* hexagonal IrAl3 in P6_3/mmc, Na3As-type structure, in shear on (0001) along [-12-10], other stresses relaxed: DFT (r2SCAN) strain energy (at 1.4% shear strain) 0.6 meV/atom, strain energy (at 3.5% shear strain) 3.4 meV/atom, strain energy (at 7% shear strain) 13.7 meV/atom, strain energy (at 10.5% shear strain) 30.3 meV/atom, strain energy (at 14% shear strain) 53.2 meV/atom, strain energy (at 17.5% shear strain) 81.6 meV/atom
* amorphous Ga-Zn oxide (Ga:Zn = 2:1), Ga atom (neighbours O at 1.84, 1.84, 1.84 and 1.92 Å; nearest metal Ga at 3.03 Å; 4.82 Å from the defect) at an O vacancy (charge +1; the missing O was bonded to 2 Ga and 1 Zn; nearest metals Ga at 1.7 Å, Ga at 1.8 Å, Zn at 2.1 Å, Zn at 3.1 Å and Ga at 3.3 Å): DFT (r2SCAN) (remark: a learned potential made the glass; this form is never the stable one in HSE06) net s spin on the atom (in its PAW sphere) 0.005 electrons, net p spin on the atom (in its PAW sphere) 0.002 electrons, net d spin on the atom (in its PAW sphere) 0.001 electrons
* one strontium atom on free-standing monolayer 1H-MoSe2 with oxygen in place of one selenium of the upper face: RPBE on r2SCAN+rVV10 geometries (remark: not checked against measurements; assumes that the spin changes freely) barrier to pass through the sheet from where it lands (from above) 5.32 eV, barrier to pass through the sheet from where it lands (from below) 4.60 eV
* octafluorocyclobutane adsorbed on chlorinated monoclinic HfO2(-111), with 2.3 terminal Cl and 6.9 bridging Cl per nm², coverage 0.76 per nm², intact: ωB97M-V//r2SCAN+rVV10 (remark: not checked against measurements) adsorption energy (negative if bound) -0.38 eV
* reaction 2 Co(s) + B2H6(g) → 2 CoB(s) + 3 H2(g): r2SCAN+rVV10//rev-vdW-DF2 (remark: not checked against measurements) electronic reaction energy -1.18 eV, reaction free energy with each gas at 1 bar (200 °C) -2.49 eV, reaction free energy with each gas at 1 bar (300 °C) -2.69 eV, reaction free energy with each gas at 1 bar (400 °C) -2.90 eV
* Ni3Si in Pm-3m, dissolved Mo, rich limits set by the pure elements or spontaneous vacancies, ignoring other compounds: optB86b-vdW on r2SCAN geometries (remark: the same calculation in r2SCAN missed its lab check; this route is in doubt) equilibrium activation energy of diffusion by Ni vacancies, from its most stable site (Ni-rich) 3.88 eV, equilibrium activation energy of diffusion by Ni vacancies, from its most stable site (Si-rich) 1.67 eV
* cubic silicon in Fd-3m, brittle cleavage on a (111) plane containing an interstitial nitrogen layer, 1.95 N per nm² or 1 per 4 primitive cells of the plane, neutral cell, cut between atomic planes 2.36 Å apart: DFT (r2SCAN) (remark: not checked against measurements; may depend on the slab's thickness; less certain, as the guest may lift the face's reconstruction) change in the relaxed work of separation per N atom (its segregation energy from the crystal to the new surface, negative if it embrittles) -2.19 eV, relative change in the relaxed work of separation (from the pure crystal's) -22.6 %
* oxidation of the Si–H bond in the silicon cluster model Si(SiH3)3–H by peracetic acid in water, 3 further explicit waters, etchant at 1 mol/L, one-step oxidation: B3LYP-D4/C-PCM (remark: this method missed its lab check) Gibbs energy rise at 25 °C (between the two points that set ωB97M-V's barrier) 129.0 kJ/mol
* 3C-silicon carbide, Pt-on-Si substitution, 3C polytype, charge +1, spin 1/2, about C1 symmetry, nucleus: Si with 4 C at 1.88 Å, 3.1 Å from the atom with the most spin: PBEsol on HSE06 geometries (remark: the isotropic part lacks core polarization) isotropic ²⁹Si hyperfine coupling a 6.72 MHz, axial ²⁹Si hyperfine coupling b (A∥ = a + 2b) 0.20 MHz
* amorphous In-Ga-Zn oxide (In:Ga:Zn = 5:1:3), O atom (bonded to 3 In and 1 Zn; 3.00 Å from the defect) at an O vacancy holding one H (charge -1; as H on metal; the missing O was bonded to 2 In and 2 Zn; nearest metals Zn at 1.7 Å, Zn at 2.0 Å, In at 2.3 Å, In at 2.4 Å and Ga at 3.5 Å): DFT (r2SCAN) (remark: not checked against measurements; a learned potential made the glass; it may ionize in a larger cell; metals trap two of the electrons, and in HSE06 such forms are almost never as stable as charge +1; without the cell's charged background, about 0.2 eV higher per unit of positive charge; with the core hole its sign may differ) initial-state O 1s binding-energy shift (relative to its element's mean in the defect-free film) -0.03 eV, initial-state O 1s binding-energy shift (relative to the same atom without the defect) 0.05 eV
* amorphous In-Ga oxide (In:Ga = 3:1), In atom (bonded to 6 O; 3.71 Å from the defect) at an O vacancy holding one H (charge +1; as H on metal; the missing O was bonded to 4 In; nearest metals In at 2.2 Å, In at 2.3 Å, In at 2.3 Å, In at 2.4 Å and In at 3.6 Å): DFT (r2SCAN) (remark: such values missed their lab check, which had only other elements; a learned potential made the glass) quadrupole coupling C_Q of ¹¹⁵In 304 MHz, field-gradient asymmetry η 0.70
* clean AlN(10-10) surface, reaction Si2H6(g) → SiH3* + SiH3* (dissociative adsorption; SiH3 goes to the N atom and SiH3 to the Al atom) at two top atoms that face each other across a trough (bare Al and bare N), 1.23 nm² cell: RPBE//r2SCAN+rVV10 (remark: not checked against measurements; other bonds change too; the product isn't quite the equation's) reaction energy (from the separated reactants to the product) -1.03 eV
* O-site N with added F close to the a-HfO2/a-In2O3 interface, 0.6 Å into the amorphous In2O3 from interface 1: HISS (remark: one site in one model; includes a wider rearrangement of the stack; the defect moves or rebonds away from this site; an unsure charge correction; its depth differs with its charge; not checked against measurements) binding energy (positive if bound) relative to a free F atom (charge +4 before and after) 4.71 eV, binding energy (positive if bound) relative to a free F atom (charge +3 before and after) 4.65 eV
* the aqueous oxidation of the Si-C bond of Si(OH)F2-CH2SiH3 (a cluster model of SiC or SiCO) by H2SO5, 3 further explicit waters, etchant at 1 mol/L, its parts already together, an alternative to the lowest path found, multistep oxidation: r2SCAN-D4/SMD//B3LYP-D4 (remark: this method missed its lab check) Gibbs energy barrier at 25 °C (largest rise from the reactants or any minimum reached first) 81.7 kJ/mol
* cubic rhodium metal in Fm-3m, vacancy-mediated migration of Ca, on Rh's site, paired with a vacancy of Rh: PBEsol on r2SCAN geometries (remark: not checked against measurements) migration barrier (in all three dimensions) 1.99 eV, top of the highest hop in which the guest moves (above the lowest guest-vacancy pair) 0.31 eV, solute-vacancy binding energy (positive if they attract) 0.53 eV
* isolated slab of 6 cation layers cleaved from bulk rutile TiO2 (P42/mnm) along the (110) plane, 2×1 cell, bare, doped with 2 La for Ti and 1 O vacancy per 38 Å² cell, dopants in the middle layers: one-shot HSE06 on r2SCAN+rVV10 orbitals and geometries (remark: not checked against measurements; the k-mesh can miss a band edge) ionisation energy (face with the higher vacuum level) 8.58 eV, ionisation energy (face with the lower vacuum level) 8.05 eV
* ZnInGaO4 in R3m, Nb on Zn's site, ordered model, charge +3: PBEsol (partly with r2SCAN force constants) + T-matrix (remark: not checked against measurements; the defect's scattering is probably a little low; a charged defect's resonance can depend on the cell's size; the real, disordered material conducts heat much less well) lowest resonant phonon-scattering frequency (sharp or broad, from the scattering phase shifts) 1.9 THz
* reaction Sc(N(CH3)2)3* → Sc(N(CH3)2)2* + N(CH3)2* on Al/Sc-terminated Al3Sc(111) precovered with 15.3 Al per nm², 2.03 nm² cell: harmonic transition-state theory on optB88-vdW//rev-vdW-DF2 (remark: the same calculation in rev-vdW-DF2 missed its lab check on clean surfaces' barriers; the surface itself rearranges; an adsorbed state may be short-lived; only an estimate, as no saddle converged; may be too fast, as any rise to the separated fragments isn't counted) log10 of the forward rate constant in s⁻¹ (200 °C) 2.9, log10 of the forward rate constant in s⁻¹ (300 °C) 4.6, log10 of the forward rate constant in s⁻¹ (400 °C) 5.8
* CH3I adsorbate on the Si-terminated (021) surface of ZrSi2 (axis setting c < a < b): optB88-vdW//rev-vdW-DF2 (remark: the same calculation in rev-vdW-DF2 missed its lab check) adsorption energy (negative if bound) -0.75 eV, formation energy (against CH4(g), HI(g) and H2(g)) -0.12 eV
* MoB-type tungsten monoboride, averaged over orientations, single crystal with fully diffuse surfaces: PBEsol + a Boltzmann size-effect model (remark: not checked against measurements; its bulk resistivity comes from a calculation that missed its lab check) square-wire resistivity at 295 K (5 nm wide) 36.7 μΩ cm, square-wire resistivity at 295 K (10 nm wide) 25.8 μΩ cm, square-wire resistivity at 295 K (20 nm wide) 20.4 μΩ cm, square-wire resistivity at 295 K (50 nm wide) 17.3 μΩ cm
* wurtzite gallium nitride in P6_3mc, Cd-on-Ga substitution next to a Cd-on-Ga substitution, net spin 1 μB at charge -1 and 0 μB at charge -2: HISS (remark: the pair isn't bound at some charges; such values missed their lab check) vertical emission energy if radiative (electron capture at charge -1) 1.86 eV, vertical photoionization energy (electron release from charge -2) 2.91 eV, vertical emission energy if radiative (hole capture at charge -2) 1.15 eV, vertical photoionization energy (hole release from charge -1) 2.20 eV
* otherwise bare AlAs(110), reaction H2(g) + CH3* → H* + CH4(g) (exchange with a surface group; the molecule's H atom bonds to the surface group's C atom, and the rest of the molecule stays on the surface) at a surface Al atom, a neighbouring As bears H, 1.36 nm² cell: HSE06-D3(BJ)//r2SCAN+rVV10 (remark: not checked against measurements) activation barrier (from the adsorbed state) 1.18 eV, transition-state energy (relative to the separated reactants) 1.02 eV, reverse barrier (from the adsorbed products) 1.17 eV, overall barrier (largest rise from any state to a later one, desorption included) 1.18 eV
* H interstitial in amorphous In-Mg-O (In:Mg = 5:1), 145-atom sample no. 4: HSE06 + transition-state theory with r2SCAN prefactors (remark: a learned potential made the glass; the activation energy is too high, to judge by measurements on In-Ga-Zn oxides) activation energy of the defect's diffusivity (charge +1, 100 to 400 °C) 0.92 eV, log10 of the diffusivity's Arrhenius prefactor in cm²/s (charge +1, 100 to 400 °C) -1.6
* cubic gallium phosphide, Zr-on-Ga substitution, charge -1, spin 1, about Td symmetry, nucleus: Zr with 4 P at 2.51 to 2.52 Å, part of the defect and with the most spin: DD-PBE0 on HSE06 geometries (remark: a mean over unlike nuclei or directions) net spin on the atom (in its Voronoi cell) 1.051 electrons